## O₉Sr₃Ti₂Zr in P-3m1, No. 164
PBEsol results
harmonic mean of the directional hole effective masses: 1.175 m_0
Voigt–Reuss–Hill shear modulus: 104.6 GPa
Hill-averaged Young's modulus: 262.0 GPa
stiffness matrix element C11: 312.4 GPa
stiffness matrix element C12: 107.2 GPa

## BiF₆KNaRb in F-43m, No. 216
PBEsol results
harmonic mean of the directional hole effective masses: 5.146 m_0

## AgLuSSe in R-3m, No. 166
PBEsol results
harmonic mean of the directional hole effective masses: 0.928 m_0

## LaSe₂Tl in R-3m, No. 166
LDA (VWN) results
harmonic mean of the directional hole effective masses: 0.321 m_0

## CdCs₂H₄ in I4/mmm, No. 139
WC results
harmonic mean of the directional hole effective masses: 1.146 m_0
Voigt–Reuss–Hill shear modulus: 12.02 GPa
Hill-averaged Young's modulus: 29.55 GPa
stiffness matrix element C11: 37.38 GPa
stiffness matrix element C12: 13.40 GPa

## ordered BaAs₁.₂₅P₁.₇₅ in P1, No. 1
TASK results
remark: doubtful
harmonic mean of the directional hole effective masses: 1.060 m_0

## AlB₄N₅ in Imm2, No. 44
r²SCAN results
remark: doubtful
harmonic mean of the directional hole effective masses: 0.745 m_0

## CdIn₄P₄Se in R3m, No. 160
AM05 results
harmonic mean of the directional hole effective masses: 0.123 m_0

## AsMg₂PSr in P3m1, No. 156, m/n superlattice, m = 1, n = 1
LDA results
harmonic mean of the directional hole effective masses: 0.298 m_0

## Ga2B3P5 in Imm2
r²SCAN results
harmonic mean of the directional hole effective masses: 0.350 m_0
Voigt–Reuss–Hill shear modulus: 104.7 GPa
Hill-averaged Young's modulus: 245.6 GPa
polycrystalline Poisson's ratio ν (Hill average): 0.173
empirically predicted hardness HV: 15.81 GPa

## MoO₆Pb₃ in R-3, No. 148
r2SCAN+rVV10 results
harmonic mean of the directional hole effective masses: 0.519 m_0

## Mg2ZnSSeTe in C2
PBEsol results
remark: doubtful
harmonic mean of the directional hole effective masses: 0.421 m_0

## glaserite-type K₃Mo₂NaO₈ in P-3m1, No. 164
r²SCAN results
remark: doubtful
harmonic mean of the directional hole effective masses: 3.293 m_0

## Li₂MgSe₄Si in I-42m, No. 121
r²SCAN results
harmonic mean of the directional hole effective masses: 1.234 m_0

## CsH₆InRu in P312, No. 149
PBEsol results
remark: doubtful
harmonic mean of the directional hole effective masses: 1.363 m_0

## CaGaH₅ in F-43m, No. 216
PBEsol results
harmonic mean of the directional hole effective masses: 0.603 m_0